DFT results

formula  space group  case  theory  remark  result
HfN$_4$NbTa$_2$  P$\bar{6}$m2, hexagonal  -  GGA-PBEsol  -  electronic DOS in a window of about ±0.2 eV centered on the Fermi energy 0.187 states/eV per atom
CN$_4$Zr$_5$  C2/m, monoclinic  -  LDA  -  electronic DOS in a window of about ±0.2 eV centered on the Fermi energy 0.305 states/eV per atom
CdRh$_2$Sn  Fm$\bar{3}$m, cubic  pressure: 5 GPa  GGA-PBE  -  electronic DOS in a window of about ±0.2 eV centered on the Fermi energy 0.589 states/eV per atom; ⟨v$_F$⟩ 3.901 10⁵ m/s
CI$_4$Zn$_4$  I4/mmm, tetragonal  -  GGA-PBE  -  electronic DOS in a window of about ±0.2 eV centered on the Fermi energy 0.288 states/eV per atom
YAg2P2  I4/mmm  on the lattice of YNi2P2  vdW-DF  -  electronic DOS in a window of about ±0.2 eV centered on the Fermi energy 0.358 states/eV per atom
EuMg  Pm$\bar{3}$m, cubic  -  GGA-PBE  doubtful  electronic DOS in a window of about ±0.2 eV centered on the Fermi energy 1.630 states/eV per atom; spin polarization near the Fermi level 56.67 %
O$_2$PtS$_2$Sr$_2$  I4/mmm, tetragonal  -  GGA-PBEsol  -  electronic DOS in a window of about ±0.2 eV centered on the Fermi energy 0.590 states/eV per atom
InSe$_4$V  P2/m, monoclinic  +4.5% shear, axes [001] and [010]  PBE+D3(BJ)  -  electronic DOS in a window of about ±0.2 eV centered on the Fermi energy 0.551 states/eV per atom; spin polarization near the Fermi level 28.91 %; maximum local spin moment 0.604 μB; strain energy 3.818 meV atom⁻¹; shear component of the stress tensor 1.210 GPa
ordered FeNi$_2$Ge$_{0.5}$Si$_{0.5}$  P4/mmm, tetragonal  -  LDA  -  electronic DOS in a window of about ±0.2 eV centered on the Fermi energy 1.189 states/eV per atom; spin polarization near the Fermi level -58.75 %; maximum local spin moment 2.089 μB
MoNbS$_3$Se  P3m1, trigonal  -  r2SCAN+rVV10  -  electronic DOS in a window of about ±0.2 eV centered on the Fermi energy 0.440 states/eV per atom
C$_2$TaZr  R$\bar{3}$m, rhombohedral  +3.6% shear, axes [0001] and [1$\bar{1}$00]  GGA-PBEsol  -  electronic DOS in a window of about ±0.2 eV centered on the Fermi energy 0.292 states/eV per atom; ⟨v$_F$⟩ 7.091 10⁵ m/s
CrS$_4$Ta  P$\bar{6}$m2, hexagonal  -  rSCAN  -  electronic DOS in a window of about ±0.2 eV centered on the Fermi energy 0.401 states/eV per atom
ordered W$_{0.6}$Mo$_{0.4}$  Fmmm, orthorhombic  ε$_{biax}$ = +2% in the (001) plane, all other strains zero  GGA-PBEsol  -  electronic DOS in a window of about ±0.2 eV centered on the Fermi energy 0.525 states/eV per atom; strain energy 25.66 meV atom⁻¹; mean in-plane stress σ$_∥$ (positive = tensile) 12.85 GPa
3R-S$_2$Ta  -  -  GGA-PBE  -  electronic DOS in a window of about ±0.2 eV centered on the Fermi energy 0.726 states/eV per atom; ⟨v$_F$⟩ 2.800 10⁵ m/s
CuPt  P3m1, trigonal  -  r²SCAN  -  electronic DOS in a window of about ±0.2 eV centered on the Fermi energy 0.493 states/eV per atom
K$_2$O$_6$WZr  P4/mmm, tetragonal  +1.5% shear, axes [110] and [001]  r²SCAN  -  electronic DOS in a window of about ±0.2 eV centered on the Fermi energy 0.088 states/eV per atom; strain energy 0.761 meV atom⁻¹; shear component of the stress tensor 1.211 GPa
O$_3$PbSr  Pm$\bar{3}$m, cubic  -  LAK  doubtful  electronic DOS in a window of about ±0.2 eV centered on the Fermi energy 0.075 states/eV per atom
HfWCN  P3m1  -  GGA-PBE  -  electronic DOS in a window of about ±0.2 eV centered on the Fermi energy 0.380 states/eV per atom; ⟨v$_F$⟩ 3.553 10⁵ m/s
RbFePBr  Cc  +1% uniaxial strain along [001]  GGA-PBE  doubtful  electronic DOS in a window of about ±0.2 eV centered on the Fermi energy 0.697 states/eV per atom; strain energy 0.606 meV atom⁻¹; applied uniaxial stress (σ > 0 for tension) 0.668 GPa
NbO$_4$V  P$\bar{4}$m2, tetragonal  -  WC  -  electronic DOS in a window of about ±0.2 eV centered on the Fermi energy 0.300 states/eV per atom; spin polarization near the Fermi level 82.28 %; maximum local spin moment 1.542 μB
W2O5  Cmmm  -  r²SCAN  -  electronic DOS in a window of about ±0.2 eV centered on the Fermi energy 0.260 states/eV per atom
antiperovskite Cr$_3$GaN  -  uniaxial strain ε = +1.5% along [111]  GGA-PBE  -  electronic DOS in a window of about ±0.2 eV centered on the Fermi energy 1.052 states/eV per atom; strain energy 1.663 meV atom⁻¹; applied uniaxial stress (σ > 0 for tension) 3.280 GPa
NiPt$_3$Si$_4$  Pm, monoclinic  (001)-plane biaxial strain: +2%  GGA-PBE  -  electronic DOS in a window of about ±0.2 eV centered on the Fermi energy 0.263 states/eV per atom; strain energy 9.030 meV atom⁻¹; mean in-plane stress σ$_∥$ (positive = tensile) 4.846 GPa
NbS$_2$Se$_2$V  P3m1, trigonal  using the MoNbS$_2$Se$_2$ cell parameters  PBE+D3(BJ)  -  electronic DOS in a window of about ±0.2 eV centered on the Fermi energy 0.620 states/eV per atom; spin polarization near the Fermi level -17.30 %; maximum local spin moment 0.805 μB